Calculated properties

Crystal & Space group & System & Method & Remark & Result \\
\hline
(111) face of bare rhodium & - & ordered monolayer of the carboxylic acid C12H22O2 (R-COOH → RCOO* + ½ H2, R = undec-10-enyl) & BEEF-vdW on rev-vdW-DF2 geometries & this kind of calculation missed its lab check & grafting density σ with minimum energy per molecule (σ = 4.02, 4.6 or 5.36) 4.02 molecules/nm² \\
β-phase Si3N4(0001) at coverages of 6.0 NH2 nm⁻² and 6.0 NH nm⁻² & - & reaction N-H* + SnCl4 → N-SnCl3* + HCl (first ligand exchange), cell area 1.50 nm² & transition-state theory on HSE06-D3(BJ)//r2SCAN+rVV10 & r2SCAN+rVV10 missed its lab check on barriers & log10 of the barrier-crossing rate in s⁻¹ per vacant site from the gas phase at 300 °C and 1 Torr 0.4; log10 of the barrier-crossing rate in s⁻¹ per vacant site from the gas phase at 400 °C and 1 Torr 0.4; log_10 k(100 °C) for barrier crossing by the adsorbed reactant (k in s⁻¹) -4.3; log_10 k(200 °C) for barrier crossing by the adsorbed reactant (k in s⁻¹) -0.9; log_10 k(300 °C) for barrier crossing by the adsorbed reactant (k in s⁻¹) 1.3; log_10 k(400 °C) for barrier crossing by the adsorbed reactant (k in s⁻¹) 2.9 \\
Zn on Hf's site near the interface of amorphous HfO2 on amorphous In3GaZn2O8 & - & 2.0 Å into the amorphous HfO2 from interface 1, at a site bonded to 8 O & HSE & one site in one model & total spin moment in charge state +1 1 Bohr magnetons; d(Zn–O), shortest bond of the Zn atom, q = +1 1.863 Å; IAO-based partial atomic charge on Zn at total charge +1 1.49 e; highest Hirshfeld atomic spin density, on O, q = +1 0.47 Bohr magnetons \\
GaSb (F-43m) with a substitutional selenium concentration of 1.1×10²¹ cm⁻³ (6.25% of the antimony sublattice) & - & periodic dopant array, charge state q = 0, cell fixed to the undoped r2SCAN+rVV10 lattice, no SOC & r²SCAN & the same calculation in HSE06 missed its lab check & absorption-edge blueshift of the pristine host in the rigid-band approximation (RBA) at equivalent electron doping 0.712 eV; m*_opt (undoped host, rigid bands, same electron concentration) 0.204 m_0; unscreened plasma energy of the undoped host in the rigid-band approximation at the same electron concentration 2.72 eV \\
H interstitial in 1:2:4 (Ga:Sn:Zn) amorphous Ga-Sn-Zn oxide & - & E_F − E_CBM = 0, Δμ = 0 with respect to ½H2 & HISS & a learned potential made the glass; not checked against measurements & std. dev. of formation energy over sites, q = +1 0.23 eV; std. dev. of formation energy over sites, q = -1 0.43 eV; SD over sites of the formation energy E_f in the -1 charge state (non-hydride configurations excluded at -1) 0.38 eV \\
zinc-blende GaSb & - & H–Be defect pair (H_i–Be_Ga), charge 0, C3v symmetry, atom: the defect's H, with 1 Be and 1 Sb as neighbours & r²SCAN & - & ∠Be–H–Sb 180 ° \\
Co & Fm-3m & interstitial H paired with interstitial O, 108-site cell, pair separation 4.31 Å, no common host neighbours, H with 6 and O with 6 Co neighbours & r²SCAN & - & V_rel(pair) − ΣV_rel(isolated defects) 0.0 Å^3; maximum host-atom displacement 0.18 Å; q_Bader(H) -0.33 e; closest H-Co contact 1.79 Å; q_Bader(O) -1.16 e; closest O-Co contact 1.92 Å \\
bond cleavage in adsorbed MoO2Br2 yielding MoOBr2* + O* on the Mo/Si termination of tetragonal MoSi2(110) & - & - & rev-vdW-DF2 & this method puts whole depositions too far uphill & reaction energy with each species adsorbed separately -0.35 eV \\
amorphous In-Ga-O with In:Ga = 2:1 & - & O atom (neighbours Ga at 1.87 Å (which has 5 O), In at 2.17 Å (6 O), In at 2.28 Å (6 O), In at 2.41 Å (6 O)), quenched, defect-free, sample ID 8, 1 eV broadening applied, energy calibrant: measured ZnO peak & LAK with a full core hole on r2SCAN geometries & such values missed their lab check; a learned potential made the glass & O K-edge onset energy (σ = 0.25 Mb) 532.24 eV; intensity-weighted mean energy of the O K-edge absorption (528–548 eV) 538.27 eV; oxygen K-edge absorption peak energy (1st of 2 peaks) 534.2 eV; absorption peak position E_peak at the O K edge (peak 2 of 2) 539.9 eV \\
the gas-phase reaction CoCp2 + C6H5OH → Co(OC6H5)Cp + CpH & - & second reactant: a molecular model of a phenolic hydroxyl; surface modeled: an oxidised carbon mask, or a resist & ωB97X-D3(BJ) & - & entropy change from separated reactants to the transition state on the doublet potential energy surface at 298 K and 1 bar -177.7 J/(mol K); ΔZPE‡ (doublet, relative to separated reactants) -6.9 kJ mol⁻¹ \\
reactant complex of the gas-phase ligand exchange BCl3 + Si(CH3)3(N(CH3)2) → BCl2N(CH3)2 + SiCl(CH3)3 & - & singlet state & ωB97X-D3(BJ) & - & B-Cl internuclear distance for the bond broken in going from reactants to products 1.84 Å; Mayer bond index of the B-Cl bond that the reaction cleaves 1.10; Si-N internuclear distance for the bond broken in going from reactants to products 1.88 Å; Mayer bond index of the Si-N bond that the reaction cleaves 0.75; separation of the boron and nitrogen atoms between which the reaction forms a bond 1.63 Å; B-N MBO (bond formed on reaction) 0.81 \\
InGaZnO4 & P2/m & Zn–Hf defect pair (Zn_Ga–Hf_In), Ga and Zn ordered in rows, charge +1, spin 1/2, on the In site with 6 O at a mean 2.19 Å, about Cs symmetry, nucleus: O with 1 Ga at 1.95 Å and 3 In at 2.18 to 2.25 Å, 2.69 Å from the atom with the most spin & PBEsol on HSE06 geometries & not a gapped ground state in this method & isotropic ¹⁷O hyperfine constant A_iso 0.87 MHz; ¹⁷O anisotropic hfi parameter (A∥ − a)/2 -3.84 MHz; oxygen-17 quadrupole coupling constant (QCC) -1.22 MHz; net spin within the atom's Voronoi cell 0.022 electrons \\
amorphous Ga-Zn oxide (Ga:Zn = 1:5) & - & O atom (bonded to 1 Ga and 3 Zn; 3.35 Å from the defect) at interstitial H (charge -1; as a hydroxyl; nearest metals Zn at 2.4 Å, Zn at 2.6 Å, Zn at 2.7 Å, Zn at 2.7 Å and Zn at 2.7 Å) & LAK on r2SCAN geometries & such values missed their lab check; a learned potential made the glass; metals trap two of the electrons, and in HSE06 such forms are almost never as stable as charge +1; includes a lasting rearrangement of the glass; the sign means little, as η is near 1 & ¹⁷O QCC (C_Q) -1.80 MHz \\
Ag & Fm-3m & interstitial O at the 1/2⟨110⟩ edge dislocation, Burgers vector 1/2⟨110⟩, line along ⟨112⟩, glide plane (111), one defect per 9.9 Å of line & GGA-PBEsol & - & O nearest-neighbour distance at the dislocation core 2.20 Å; Löwdin charge on O at the dislocation core -1.01 e; core-centre distance of the minimum-energy site 6.4 Å; percentage excess in Voronoi volume at its preferred site in the pristine core 4.2 % \\
zircon-type HfSiO4 & - & Si–Si defect pair (Si_Hf–Si_Hf), charge +2, spin 1, about C1 symmetry, nucleus: Si with 4 O at 1.60 to 1.71 Å, part of the defect, 7.06 Å from the atom with the most spin & PBEsol on HSE06 geometries & - & net spin within the atom's Voronoi cell 0.000 electrons \\
Si2N2O & Cmc21 & N–F defect pair (N_O–F_O), charge +1, spin 1/2, about Cs symmetry, nucleus: Si with 1 O at 1.62 Å and 3 N at 1.71 to 1.74 Å, 4.18 Å from the atom with the most spin, mean of 2 alike & PBEsol on HSE06 geometries & - & net spin within the atom's Voronoi cell 0.003 electrons \\